Calculated properties

Rh2NiSe4 [C2/m, #12]
functional: r2SCAN
maximum magnetic moment on an individual atom: 1.07 μ_B
magnetization: 0.00 T
magnitude of the spin polarisation of the Fermi-level density of states: 0.00 %
FM stabilisation energy against the most favourable competing order: -51 meV per magnetic atom